Formula  Space group  System  Theory  Remark  Result
NiMoF6  R-3  +2.4% uniaxial strain along [0001], other dimensions held  PBEsol  -  largest on-site spin moment 1.516 μ_B; elastic strain energy 2.009 meV/atom; uniaxial stress (tension positive) 2.080 GPa
B1 rubidium fluoride  -  -  r2SCAN  doubtful  hole conductivity effective mass (directional harmonic mean) 2.822 m0
trigonal GeSi8C3  No. 156  -  mBEEF  -  cell volume per atom 14.8 Å³/atom
Hg3Cd5S7Se  P3m1  on the lattice of Hg3Zn5S7Se  BEEF-vdW  -  electron band mass 0.09 m0